Computed values

| Crystal | System | Functional | Remark | Shortest bond from adsorbate Br to surface In [Å] | Largest Br-H bond length change, adsorbed minus free molecule [Å] |
|---|---|---|---|---|---|
| adsorbed HBr on clean InAs(110) | molecular adsorption, coverage 0.64 nm⁻² | r2SCAN+rVV10 | at best metastable, as a reacted form is lower in r2SCAN+rVV10 | 3.11 | 0.010 |